First-principles data

| Crystal | Space group | Case | Functional | Remark | Result |
|---|---|---|---|---|---|
| Si dangling bond (backed by three Si) near the interface of HfO2/SiO2 on Si(001) (model 2) | - | 0.6 Å into the Si from interface 1, the upper (001) face of Si against SiO2, total charge 0, reaction: Si• + H2 → Si-H + H | DFT (r2SCAN) | one path at one site in one model; the same calculation in HSE06 missed its lab check | initial-state energy on the reaction path, measured from the bare neutral dangling bond and isolated H2 -0.05 eV; TS energy referenced to the separated reactants, neutral dangling bond and gas-phase H2 1.12 eV; ΔE of reaction, isolated reactants to isolated products 1.20 eV |
| the reaction Al(C2H5)2F* → Al(C2H5)2* + F* on Al/Ir-terminated IrAl(110) | - | - | optB88-vdW//rev-vdW-DF2 | this method puts whole depositions too far uphill | energy change of the surface reaction, each species adsorbed on its own 0.95 eV |
| Cl-transfer step from adsorbed BCl2 to the Rh(211) surface, BCl2* → BCl* + Cl* | - | - | optB88-vdW//rev-vdW-DF2 | the same calculation in rev-vdW-DF2 missed its lab check | activation energy (Ea) relative to the adsorbed reactant state 0.00 eV |
| MIM structure with a monoclinic HfO2(010) dielectric, TiN(001) electrodes and 7.5 × 10¹⁴ cm⁻² of excess O | - | Ti atom (bonded to 4 N at 1.90 to 2.22 Å and 2 O at 2.02 to 2.31 Å; 2.6 Å from the defect's centre; in the electrode's outer plane) at an N vacancy (in the electrode's outer plane) in a stack | LAK ΔSCF on r2SCAN geometries | atoms' shifts narrowly missed their lab check; one small model of the interface; includes a wider rearrangement of the stack; atoms move off their sites | XPS binding-energy shift of Ti 2p from the same atom's defect-free value -0.59 eV |
| AlMe3 adsorbed on a free monolayer of WS2 | - | coverage 0.72 per nm², intact | rev-vdW-DF2//r2SCAN+rVV10 | not checked against measurements; counts from the monomer, though the vapour can be largely dimers | ΔE_ads (negative means binding) -0.50 eV |
| gas-phase dissociative electron attachment e⁻ + Si(CH2Ph)Cl3 → SiCl3⁻ + CH2Ph | - | - | ωB97M-V//ωB97X-D3(BJ) | not checked against measurements | Eth (thermochemical, 0 K) 0.52 eV |
| a-SiO2 with a surface OH coverage of 4.1 per nm² | - | reaction O-[C6H15Si]* + Hf(NMe2)4 → O-Hf(NMe2)3* + [C6H15Si]NMe2 (Hf(NMe2)4 = tetrakis(dimethylamido)hafnium) at a full inhibitor layer of butyl(dimethylamino)dimethylsilane (bound by SiMe2(nBu)(NMe2) + H* → SiC6H15* + C2H7N; 2.1 per nm²), 1.45 nm² cell, gas at 10 Pa | transition-state theory on r2SCAN+rVV10 | not checked against measurements; from a constrained structure, not a true saddle; one patch of a glass that a learned potential made; the separated products may be too high; the slab has a lower form; the true top may be higher; with estimated vibrations | base-10 logarithm of the per-site net rate in s⁻¹ at 150 °C, assuming no competing reactions -17.6; base-10 logarithm of the per-site net rate in s⁻¹ at 250 °C, assuming no competing reactions -15.3; base-10 logarithm of the per-site net rate in s⁻¹ at 350 °C, assuming no competing reactions -13.7 |
| an isolated pair of neutral O and Hg atoms | - | lowest electronic state found, relative to the separate atoms | scalar-relativistic Hartree-Fock | not checked against measurements | interatomic potential energy U(r) at r = 1.8 Å 1.762 eV; interatomic potential energy U(r) at r = 2 Å 0.872 eV |
| the reaction cyclo[CH(CH3)CH2CH2CH2CH2]* → cyclo[C(CH3)CH2CH2CH2CH2]* + H* on Si-terminated PtSi(011) (axes b < a < c) | - | - | harmonic transition-state theory on rev-vdW-DF2 | this method missed its lab check on barriers; further bonds break past the saddle | base-10 logarithm of the forward reaction rate constant in s⁻¹ at 200 °C 3.5; base-10 logarithm of the forward reaction rate constant in s⁻¹ at 300 °C 5.1; base-10 logarithm of the forward reaction rate constant in s⁻¹ at 400 °C 6.1; log10 kb (s⁻¹ per site, unit coverages) at 300 °C -3.0; common logarithm of the reaction probability per molecule striking the surface from the gas at 300 °C -7.1 |
| am-InGaZnO4 | - | Zn atom (neighbours O at 2.04, 2.07, 2.08 and 2.11 Å; H at 1.71 Å; nearest metal Zn at 2.66 Å; 1.71 Å from the defect) at interstitial H (charge -1; as H on metal; nearest metals Zn at 1.7 Å, In at 1.9 Å, Zn at 2.4 Å, In at 3.1 Å and Ga at 3.5 Å) | LAK on r2SCAN geometries | such values missed their lab check; a learned potential made the glass; usually not the lowest form at this charge | QCC C_Q for Zn-67 15.6 MHz; EFG tensor asymmetry 0.24 |
| loss of AsH3 from ZrF4(AsH3) to give ZrF4 in the gas phase | - | - | PBE0-D3(BJ)//ωB97X-D3(BJ) | not checked against measurements | bond dissociation energy (BDE) at 0 K 0.28 eV |
| cleavage of chain-like *C6 into 2 *CCC on the Si-terminated (110) facet of Mo3Si | - | chain-C6: a chain of bare carbon atoms | optB88-vdW//rev-vdW-DF2 | not checked against measurements | energy change of the surface reaction, each species adsorbed on its own 0.59 eV |
| Si–N bond cleavage by aqueous OH⁻ in the silicon nitride cluster model Si(NHSiH3)2(NH2)-NH2 | - | 3 further explicit waters, etchant at 1 mol/L, associative path | r2SCAN-D4/SMD//B3LYP-D4 | this method missed its lab check | reactant-complex free energy at 25 °C, referenced to the free reactants 23.4 kJ mol⁻¹; Gibbs free energy of the first transition state (Si-O bond formation) relative to the separated reactants at 25 °C 56.6 kJ mol⁻¹; Gibbs free energy at 25 °C of adduct intermediate Int1 referenced to the infinitely separated reactants 33.9 kJ mol⁻¹; G(INT2, adduct) − G(separated reactants) at 25 °C 7.0 kJ mol⁻¹; ΔGPC relative to isolated reactants (T = 25 °C) -48.1 kJ mol⁻¹ |
| trisilylamine adsorbed on Si(100)-(2×1), with one H on each dimer atom | - | coverage 0.85 per nm², intact | HSE06-D3//r2SCAN+rVV10 | not checked against measurements | ΔE_ads (negative means binding) -0.64 eV |
| the reaction TiI4* → TiI3* + I* on Si/Ti-terminated C54-TiSi2(131) (axes a < b < c) | - | - | harmonic transition-state theory on r2SCAN+rVV10//rev-vdW-DF2 | the same calculation in rev-vdW-DF2 missed its lab check on barriers; the saddle has no imaginary mode on a rigid slab; it probably has a faster way to split | base-10 logarithm of the forward reaction rate constant in s⁻¹ at 200 °C 12.1; base-10 logarithm of the forward reaction rate constant in s⁻¹ at 300 °C 12.2; base-10 logarithm of the forward reaction rate constant in s⁻¹ at 400 °C 12.2; log10 kb (s⁻¹ per site, unit coverages) at 300 °C 6.6; common logarithm of the reaction probability per molecule striking the surface from the gas at 300 °C 0.0 |
| the gas-phase reaction GeMe3(NH2) → GeMe2(NH2) + Me | - | - | ωB97M(2)//PBE0-D3(BJ) | - | bond-breaking enthalpy at 298 K 333.2 kJ mol⁻¹ |
| MgO | Fm-3m, no. 225 | vacancy–vacancy complex (V_Mg–V_Mg), in its lowest form at each charge | DFT (r2SCAN) | the supercell may bias an open shell's anisotropy; not checked against measurements | (dE_f/dε_∥)_min over orientations, (001) biaxial strain, tension positive, q = -2, EF = E_VBM -90 meV/%; maximum dE_f/dε over defect orientations for biaxial tensile strain in the (001) plane, q = -2, EF at the VBM -82 meV/%; strain derivative of the defect formation energy for uniaxial stress along [110] (tensile strain positive), charge state -2, EF at the VBM, minimum over defect orientations -87 meV/%; strain coefficient of the formation energy (tension positive) for uniaxial loading along [110] with free lateral relaxation, most positive over orientations, charge -2, Fermi level at EV 1 meV/% |
| gas-phase reaction SiH3(NMe2) → SiH3 + NMe2 | - | - | a collision-limit estimate on PBE0-D3(BJ) | not checked against measurements | log10 of the upper limit to the high-pressure-limit rate constant (s⁻¹) at 200 °C -20.3; log10 of the upper limit to the high-pressure-limit rate constant (s⁻¹) at 300 °C -13.5; log10 of the upper limit to the high-pressure-limit rate constant (s⁻¹) at 400 °C -8.8 |
| gas-phase reaction Sc(vinyl)3 → ScH(vinyl)2 + C2H2 | - | - | transition-state theory on ωB97M(2)//PBE0-D3(BJ) | not checked against measurements; the saddle lies below the separated products | lg(k∞/s⁻¹) at T = 200 °C -4.2; lg(k∞/s⁻¹) at T = 300 °C -0.6; lg(k∞/s⁻¹) at T = 400 °C 1.5 |
| Al2O3 (amorphous, 7.2 surface F per nm²) | - | reaction F* + MoOCl4 → MoOFCl4* (bound by one of its O in the place of that F), 1.11 nm² cell, gas at 10 Pa | transition-state theory on r2SCAN+rVV10 | this method missed its lab check on sticking probabilities; includes a rearrangement of the surface; one patch of a glass that a learned potential made; the slab has a lower form; with estimated vibrations | log10(ν / s⁻¹) of the reaction out of the adsorbed state at 250 °C 11.7; log10[k(250 °C)/s⁻¹] for the adsorbed precursor state reacting 1.4 |
| AlH2(N(CH3)3)* → AlH2* + N(CH3)3* on the Cu(111) surface | - | - | optB88-vdW//rev-vdW-DF2 | the same calculation in rev-vdW-DF2 missed its lab check | activation energy (Ea) relative to the adsorbed reactant state 0.77 eV |
| wurtzite AlN with Gd on 8.33% of the cation sites | - | (0001) film at 0% biaxial strain, one quasi-random Al44Gd4N48 cell, single domain | DFT-PBEsol | not checked against measurements | piezoelectric constant e33 1.71 C/m2; piezoelectric constant e31 -0.67 C/m2; piezoelectric constant e15 -0.37 C/m2; e31,f -1.31 C/m2 |
| amorphous indium gallium zinc oxide with an atomic ratio of In:Ga:Zn = 4:2:3 | - | O atom (bonded to 1 In, 1 Ga and 1 Zn at 1.83 to 2.03 Å), defect-free, quenched sample 4 | DFT (r2SCAN) | such values missed their lab check; a learned potential made the glass | C_Q (e²qQ/h) of ¹⁷O 4.09 MHz; EFG tensor asymmetry 0.45 |
| amorphous Ga2O3 | - | O atom (bonded to 3 Ga; 2.72 Å from the defect) at interstitial H (charge +1; as a hydroxyl; nearest metals Ga at 2.4 Å, Ga at 2.6 Å, Ga at 2.6 Å, Ga at 3.1 Å and Ga at 3.4 Å) | LAK on r2SCAN geometries | such values missed their lab check; a learned potential made the glass; includes a lasting rearrangement of the glass | C_Q (e²qQ/h) of ¹⁷O 5.38 MHz |
| interstitial N at the coincidence interface of Al3Sc(111) with O-terminated α-quartz SiO2(0001) | - | one solute atom per 0.87 nm², matched at 3:4 surface cells, rotated by 30°, SiO2 strained by 1.7% and 1.7% | DFT-PBEsol | not checked against measurements; an idealized interface, with no sites tried inside the SiO2; the partner has distorted; a lower structure may exist | segregation energy at the most stable site, relative to an interstitial site in bulk Al3Sc (negative = favourable) -1.57 eV |
| a-MoO3 surface (4.1 OH nm⁻²) representing the native oxide of molybdenum | - | reaction MoCl5 → MoCl4* + Cl* at a full inhibitor layer of 3-hexyne (bound by hexyne + H* → C6H11*; 2.7 per nm²), less one molecule per cell,, 1.46 nm² cell, gas at 10 Pa | transition-state theory on HSE06-D3(BJ)//r2SCAN+rVV10 | not checked against measurements; a product has no bond to the surface, and might desorb; its electronic state is in doubt; one patch of a glass that a learned potential made; the product can fall back, so it assumes a further step that takes 1 s; the top may be a constrained point on the way into the layer; with estimated vibrations | base-10 logarithm of the per-site net rate in s⁻¹ at 250 °C, assuming no competing reactions -1.7; base-10 logarithm of the per-site net rate in s⁻¹ at 400 °C, assuming no competing reactions -4.7; base-10 logarithm of the per-site net rate in s⁻¹ at 550 °C, assuming no competing reactions -6.6 |
| 180° domain wall on the (10-10) plane in wurtzite Ga0.917La0.083N | - | the zigzag inversion boundary IDB*, one random arrangement of 216 sites | r2SCAN on r2SCAN+rVV10 geometries | not checked against measurements | domain wall energy density 216 mJ/m²; mean DW migration barrier, planar wall, per step 532 mJ/m² |
| amorphous In-Zn oxide (In:Zn = 2:1) | - | O atom (bonded to 3 In and 1 Zn; 2.33 Å from the defect) at an O vacancy (charge +2; the missing O was bonded to 3 In and 1 Zn; nearest metals Zn at 1.9 Å, In at 2.3 Å, In at 2.6 Å, In at 2.7 Å and In at 3.2 Å) | LAK on r2SCAN geometries | such values missed their lab check; a learned potential made the glass | C_Q (e²qQ/h) of ¹⁷O 2.60 MHz |
| interstitial Cl in amorphous In-Ga-Zn oxide (In:Ga:Zn = 2:2:1) | - | at a site where it rests at charge -1 as a chloride ion, with Cl bonded to In at 2.42 Å, In at 2.58 Å, Zn at 2.62 Å, In at 2.64 Å, Fermi level at the conduction band minimum, against ½Cl2 | DD-PBE0 | a learned potential made the glass; not checked against measurements; one site in one model | energy of formation for charge state -1 -0.12 eV |
| amorphous indium gallium zinc oxide with an atomic ratio of In:Ga:Zn = 10:1:1 | - | In atom (bonded to 5 O at 2.07 to 2.27 Å), defect-free, quenched sample 3 | HSE06 on r2SCAN geometries | such values missed their lab check, which had only other elements; a learned potential made the glass; the sign means little, as η is near 1 | quadrupole coupling constant C_Q of ¹¹⁵In -297 MHz |
| gaseous RuEt(CO)2 | - | name: dicarbonyl(ethyl)ruthenium | ωB97M-V//ωB97X-D3(BJ) | - | energy change of the cation on relaxation from the neutral geometry -1.42 eV; ΔE_relax (anion, neutral geometry → anion geometry) -0.12 eV |
| amorphous In-Zn oxide (In:Zn = 1:3) | - | Zn atom (bonded to 4 O; 2.28 Å from the defect) at interstitial H (charge -1; as a hydroxyl; nearest metals Zn at 2.3 Å, Zn at 2.4 Å, Zn at 2.5 Å, Zn at 2.7 Å and Zn at 2.9 Å) | DFT (r2SCAN) | not checked against measurements; a learned potential made the glass; it may ionize in a larger cell; metals trap two of the electrons, and in HSE06 such forms are almost never as stable as charge +1; includes a lasting rearrangement of the glass; without the cell's charged background, about 0.2 eV higher per unit of positive charge; with the core hole its sign may differ | Zn 1s binding energy shift without final-state effects, relative to the Zn average in the defect-free film -0.23 eV; defect-induced initial-state shift in the Zn 1s binding energy of the same atom 0.04 eV |